First-principles data

When the AlBr3/Mo(111) adsorption system is calculated with RPBE//rev-vdW-DF2 (remark: the same calculation in rev-vdW-DF2 missed its lab check on binding energies; some starts fell apart, so it may be short-lived), the ΔG of adsorption at 200 °C and a pressure of 10 Pa, harmonic adsorbate model is -1.74 eV, the ΔG of adsorption at 300 °C and a pressure of 10 Pa, harmonic adsorbate model is -1.48 eV and the ΔG of adsorption at 400 °C and a pressure of 10 Pa, harmonic adsorbate model is -1.22 eV.